When manganese beryllium silicide (MnBe₂Si) (I4̄m2, #119) is calculated with r²SCAN, the magnetic moment per atom is 0.0 μB/atom.